DFT results

When the lithium-germanium pair (Li(i)–Ge(Si)) in α-quartz silica (P3221) (charge 0, spin 1/2, about C1 symmetry, nucleus: O with 1 Si at 1.61 Å, 1 Li at 1.83 Å and 1 Ge at 2.01 Å, 2.01 Å from the atom with the most spin) is calculated with DD-PBE0 on HSE06 geometries (remark: this charge is never the stable one), the isotropic ¹⁷O hyperfine coupling a is -165 MHz, the axial ¹⁷O hyperfine coupling b (A∥ = a + 2b) is -32.1 MHz, the quadrupole coupling eQVzz/h of ¹⁷O is -3.56 MHz and the net spin on the atom (in its Voronoi cell) is 0.194 electrons.

We ran HSE06 hybrid DFT on the nitrogen-nitrogen pair (N(O)–N(O)) in tetragonal rutile tin dioxide (charge 0, spin 1, about C2h symmetry, nucleus: O with 3 Sn at 2.06 to 2.07 Å, 2.93 Å from the atom with the most spin, mean of 4 alike) and found that its principal ¹⁷O hyperfine value (smallest in size) is -0.01 MHz, its principal ¹⁷O hyperfine value (middle in size) is -0.12 MHz, its principal ¹⁷O hyperfine value (largest in size) is -3.79 MHz and its core-polarization part of the isotropic ¹⁷O hyperfine coupling is 0.83 MHz.

When vacancy-assisted vanadium migration in Ta2AlC (P63/mmc) (substitutional on the Al site, paired with V_Al) is calculated with r2SCAN meta-GGA, the magnetic moment of V (at the transition state) is 1.81 μB, the relaxation volume (at the transition state) is 1.2 Å³, the shortest V-Ta distance (at the transition state) is 2.58 Å and the shortest V-Al distance (at the transition state) is 2.59 Å.

We ran HISS on a magnesium-for-indium substitution (Mg(In)) in bixbyite indium oxide (In site surrounded by 6 O atoms averaging 2.19 Å away, m_tot(q = +1) = 2 μB, m_tot(q = 0) = 1 μB) (remark: the same atoms are lower as another defect; such values missed their lab check) and found that its relaxation energy (charge 0, from the geometry of charge +1) is 1.50 eV.

When the reaction CH2CH2I* + O* → CH2ICH* + OH* on the W(110) surface is calculated with r²SCAN+rVV10//rev-vdW-DF2 (remark: the same calculation in rev-vdW-DF2 missed its lab check; the path's real top is probably higher; only an estimate, as no saddle converged; the top lies below the separated reactants or products), the activation barrier from the separately adsorbed reactants is 0.40 eV.

We ran ωB97M-V//r²SCAN+rVV10 on RuCp2 adsorbed on Si(100)-(2×1), with one Br on each dimer atom (coverage 0.85 × 10¹⁴ cm⁻², molecular state) (remark: not checked against measurements) and found that its adsorption energy (negative if bound) is -0.69 eV.

We ran GGA-PBEsol on an α-In2Se3-type monolayer of AlInSeTe2 (Te-Al-Se-In-Te from the bottom) (the polar form is the one with its fourfold metal below, in the reversed form with its fourfold metal above, on the polar form's lattice) (remark: not checked against measurements) and found that its valence band maximum relative to the vacuum above is -4.749 eV and its conduction band minimum relative to the vacuum above is -3.556 eV.

When the aqueous cleavage of the Ge-Si bond of GeH2-Si on an edge of a ten-atom cage cut from silicon and capped with H, as on a (100) face, with Si elsewhere (a cluster model of SiGe) by water (3 further explicit waters, in pure water, direct path with no adduct) is calculated with PBE0-D3(BJ)/SMD//B3LYP-D4 (remark: this method missed its lab check; no saddle was found, so a constrained structure stands in for it), the Gibbs energy of the first transition state relative to the separated reactants (Ge-O forms and Ge-Si breaks, 25 °C) is 177.4 kJ/mol.

We ran r²SCAN+rVV10 on an isolated W atom adsorbed on the bare (10-10) facet of wurtzite ZnO (remark: this method missed its lab check on barriers; a lower site may have been missed; the adatom is metastable, as it's lower once it enters or rearranges the surface; it may sink or react before it hops; may depend on the cell and k-mesh; assumes that the spin changes freely along the path) and found that its hopping diffusion barrier in the easiest direction is 0.414 eV and its hopping diffusion barrier in the second easiest direction is 2.199 eV.

When a single Al adatom on Al(111) with 3% in-plane biaxial tension is calculated with r²SCAN+rVV10, the distance to the nearest Al atom (at its lowest site) is 2.63 Å, the height above the clean surface's outermost atom (at its lowest site) is 1.93 Å, the Bader charge (at its lowest site) is 0.20 e, the magnitude of its Hirshfeld spin moment (at its lowest site) is 0.00 μB and the energy in the hcp hollow less that in the fcc hollow is -0.052 eV.

We ran rev-vdW-DF2 on SiH4 on Si-terminated Mo3Si(110) with 3.0 preadsorbed CO per nm² (supercell area of 1.35 nm²) and found that its shortest bond from adsorbate Si to surface Mo is 2.64 Å, its shortest bond from adsorbate Si to surface Si is 2.76 Å, its shortest bond from adsorbate H to surface Mo is 1.82 Å and its longest Si-H bond length within the adsorbate is 1.71 Å.

When *Al(C2H5)3F → *Al(C2H5)3 + *F on the Al/Ru-terminated RuAl(110) facet is calculated with r²SCAN+rVV10//rev-vdW-DF2 (remark: this method puts whole depositions too far uphill; a bond is so stretched that an adsorbate may be little more than its pieces; the slab's lower magnetic state isn't used), the reaction energy (each species adsorbed separately) is 0.36 eV.

When an O atom (neighbours Zn at 1.99 Å (which has 4 O), In at 2.15 Å (6 O), In at 2.19 Å (5 O), Zn at 2.23 Å (5 O)) in amorphous In-Ga-Zn oxide (In:Ga:Zn = 2:1:3) (defect-free, quenched sample 5, 1 eV broadening, energy scale calibrated to ZnO's measured peak) is calculated with r²SCAN with half a core hole (remark: not checked against measurements; a learned potential made the glass), the peak cross-section of the O K-edge absorption (1st of 3 peaks) is 0.86 Mb, the peak cross-section of the O K-edge absorption (2nd of 3 peaks) is 1.17 Mb and the peak cross-section of the O K-edge absorption (3rd of 3 peaks) is 1.05 Mb.

We ran r2SCAN meta-GGA on an interstitial Zr atom in amorphous hydrogenated silicon nitride, a-SiN:H, containing 20 at.% H (charge state q = +2, lowest-energy site per supercell, averaged over supercells) (remark: this method missed its lab check; the glass is a bond-switching model) and found that its distance from Zr to its nearest atom is 1.92 Å.

We ran LAK with a full core hole on r²SCAN geometries on an O atom (neighbours In at 2.05 Å (which has 6 O), In at 2.10 Å (5 O), In at 2.10 Å (5 O); 2.07 Å from the defect) at an O vacancy (charge +2; the missing O was bonded to 3 In; nearest metals In at 1.8 Å, In at 2.4 Å, In at 2.5 Å, In at 3.2 Å and In at 3.3 Å) in a-In–Ga–Zn–O with cation ratio In:Ga:Zn = 10:1:1 (remark: such values missed their lab check; a learned potential made the glass) and found that its shift of the onset of the O K-edge absorption (relative to the same atom without the defect) is -0.42 eV and its shift of the centroid of the O K-edge absorption (relative to the same atom without the defect) is 0.72 eV.

When the oxygen-titanium pair (O(i)–Ti(Zr)) in monoclinic zirconia (charge -1, spin 1/2, about C1 symmetry, nucleus: Zr with 8 O at 2.07 to 2.36 Å, 2.2 Å from the atom with the most spin) is calculated with PBEsol on HSE06 geometries (remark: this charge is never the stable one; the isotropic part is numerically unsure by about 3 MHz; the isotropic part lacks core polarization), the isotropic ⁹¹Zr hyperfine coupling a is 9.53 MHz.

We ran HSE06 hybrid DFT on the nitrogen-nitrogen pair (N(O)–N(O)) in periclase (magnesium oxide) (charge +3, spin 1/2, about C2v symmetry, nucleus: N with 1 N at 1.19 Å and 6 Mg at 2.17 to 2.54 Å, part of the defect and with the most spin) and found that its isotropic ¹⁴N hyperfine coupling a is 8.50 MHz, its axial ¹⁴N hyperfine coupling b (A∥ = a + 2b) is 26.5 MHz, its quadrupole coupling eQVzz/h of ¹⁴N is 3.73 MHz, its field-gradient asymmetry η is 0.21, its net spin on the atom (in its Voronoi cell) is 0.454 electrons and its net s spin on the atom (in its PAW sphere) is 0.008 electrons.

We ran HSE06 on r²SCAN+rVV10 geometries on vacancy-compensated Er-doped ZrO2 in the antipolar Pbca structure, 6.25% Er on cation sites, 1.56% V_O on O sites (polar-phase (111) in-plane lattice, ε_∥ = -2%, this phase in its lowest-energy epitaxial orientation, single quasirandom Zr30Er2O63 supercell) (remark: not checked against measurements; 4f levels left out) and found that its highest filled level relative to the polar Pca21 film's (aligned at the anions) is -0.09 eV and its lowest empty level relative to the polar Pca21 film's (aligned at the anions) is -0.10 eV.

We ran r²SCAN+rVV10//rev-vdW-DF2 on the reaction SiH2I2* → SiH2I* + I* on Si-terminated C54-TiSi2(111) precovered with 3.7 N(CH3)2 per nm² (1.36 nm² cell) (remark: not checked against measurements; it may split as it lands) and found that its reaction energy (each species adsorbed separately) is -0.46 eV.

We ran PBEsol ΔSCF on r²SCAN geometries on the fluorine-beryllium pair (F(i)–Be(Si)) in 4H-silicon carbide (4H polytype, charge -1, on the Si site with 4 C at 1.89 to 1.90 Å, atom: F with 1 C at 1.46 Å and 1 Be at 1.54 Å, part of the defect) (remark: such values missed their lab check, which had only other elements) and found that its core-level F 1s binding-energy shift (relative to F on C's site at charge +1) is -1.09 eV.

We ran transition-state theory with Eckart tunneling on ωB97M-V//ωB97X-D3(BJ) on the gas-phase abstraction MoO2F2 + SiCl3 → MoO2F + SiCl3F (remark: not checked against measurements; overstated, as the saddle lies below the reactants) and found that its log10 of the reaction probability per collision (100 °C, high-pressure limit) is -6.2, its log10 of the reaction probability per collision (200 °C, high-pressure limit) is -6.2, its log10 of the reaction probability per collision (300 °C, high-pressure limit) is -6.1 and its log10 of the reaction probability per collision (400 °C, high-pressure limit) is -6.0.

We ran PBEsol ΔSCF on r²SCAN+rVV10 geometries on a C atom (bonded to 3 H and C) of intact adsorbed EtOH on HfO2 (amorphous, bare surface) (adsorbed at an areal density of 0.84/nm²) (remark: its lab check passed, but had no case like this; one small patch, and a learned potential made the glass; at best metastable, as a reacted form is lower) and found that its core-level C 1s binding energy (from the vacuum level of the adsorbate-free surface, calibrated to one measured line) is 290.54 eV.

When the removal of one surface atom as AsO(g) on initially bare GaAs(110), after adsorbing 8.9 O per nm² (1.35 nm² cell) is calculated with HSE06//r²SCAN+rVV10 (remark: not checked against measurements; a rebuilt layer, which a real surface needn't reach; an upper bound), the removal energy (at the easiest site found, with any ligands taken from the surface) is 4.23 eV.

When the pre-reactive complex for gas-phase ligand exchange between WO(CH3)3Cl and Al(CH3)3 to form WO(CH3)4 and Al(CH3)2Cl (S = 0) is calculated with ωB97X-D3(BJ), the Al-Cl distance (bond that the reaction forms) is 4.17 Å and the Al-Cl Mayer bond order (bond that the reaction forms) is 0.00.

When the reaction CH3OH* → CH2OH* + H* on Ir(111) precovered with 7.8 CO per nm² (1.03 nm² cell) is calculated with RPBE//rev-vdW-DF2 (remark: the layer rearranges into a higher form than its reference, and a lower one may exist; the reactant is unbound in this method, so this means little), the activation barrier from the adsorbed reactant is 1.22 eV.

When the breaking of the Si–H bond in SiH(OH)2-H by aqueous HF2⁻ (3 additional explicit water molecules, 1 M etchant, associative mechanism) is calculated with LC-ωPBE-D3(BJ)/SMD//B3LYP-D4 (remark: this method missed its lab check), the Gibbs energy barrier at 25 °C (largest rise from the reactants or any minimum reached first) is 60.8 kJ/mol and the log10 of the Eyring rate per bond in s⁻¹ (25 °C, 1 mol/L of etchant) is 2.1.

We ran DFT-LDA on tetragonal P42/nmc Hf0.5Zr0.5O2 with Sc substituting 3.12% of the cation sites and F substituting 1.56% of the anion sites (zero external stress, random alloy modelled by one Zr16Hf15ScO63F SQS) (remark: the same calculation in r2SCAN+rVV10 missed its lab check) and found that its energy relative to the polar Pca21 phase is 42.1 meV per formula unit.

We ran r2SCAN meta-GGA on an N vacancy near the interface of Si3N4 on the polar faces of GaN (0.8 Å into the GaN from interface 2, the N face, (000-1), of GaN against Si3N4, at a site bonded to 3 Ga + 1 Si) (remark: one site in one model; a metastable level in HSE06; the same calculation in HSE06 missed its lab check) and found that its transition level above valence band of GaN (+1/0) is 2.09 eV.

We ran DD-r²SCAN on the hydrogen-calcium pair (H(i)–Ca(Y)) in cubic yttrium oxide (Ia-3) (ground-state configuration in each charge state) (remark: not checked against measurements) and found that its relaxation volume (charge 0) is 4.0 Å³, its slope of the formation energy with tensile biaxial strain in the (001) plane (charge 0, minimum over orientations) is -60 meV/%, its slope of the formation energy with tensile biaxial strain in the (001) plane (charge 0, maximum over orientations) is -12 meV/%, its slope of the formation energy with tensile strain under uniaxial stress along [110] (charge 0, minimum over orientations) is -39 meV/% and its slope of the formation energy with tensile strain under uniaxial stress along [110] (charge 0, maximum over orientations) is -1 meV/%.

When cleavage of Si-C in SiF3-C6H5(aq) under acid hydrolysis by H3O⁺, cluster model of an as-deposited or plasma-exposed low-k dielectric film (3 additional explicit water molecules, 1 M etchant, associative mechanism) is calculated with ωB97M-V/SMD//B3LYP-D4 (remark: this method missed its lab check; probably too high, as the hydronium must stay beside the bond), the Gibbs energy of the reactant complex relative to the separated reactants (25 °C) is 34.2 kJ/mol, the Gibbs energy of the first transition state relative to the separated reactants (Si-O forms, 25 °C) is 59.4 kJ/mol, the Gibbs energy of the intermediate relative to the separated reactants (adduct, 25 °C) is 54.8 kJ/mol, the Gibbs energy of the second transition state relative to the separated reactants (Si-C breaks and 2 H transfers, 25 °C) is 147.9 kJ/mol and the Gibbs energy of the product complex relative to the separated reactants (25 °C) is -44.5 kJ/mol.

When one impact of a neutral 35 eV Ar atom on GaN(0001), with three Cl for every four top Ga atoms (incident along the normal, on a line that passes 1.42 Å from Cl 1.8 Å above the top and 0.16 Å from Ga 0.1 Å below the top, slab at 0 K, depths below the host's highest atom, negative above it) is calculated with r²SCAN molecular dynamics (remark: the total energy wasn't well conserved; one trajectory, not a mean), the gain in potential energy (at 1 fs) is -0.02 eV, the gain in potential energy (at 6 fs) is 0.07 eV, the gain in potential energy (at 11 fs) is 0.84 eV, the gain in potential energy (at 16.2 fs) is 4.04 eV, the gain in potential energy (at 21.7 fs) is 8.69 eV and the gain in potential energy (at 28 fs) is 7.54 eV.

We ran r2SCAN meta-GGA on Y at the Σ11 (332)[1-10] symmetric tilt grain boundary in bcc Mo (most stable site, one solute atom per 0.93 nm²) and found that its shortest Y-Mo distance from the solute is 2.85 Å, its Bader charge of the Y solute is 1.39 e and its Voronoi volume of the Y solute is 19.7 Å³.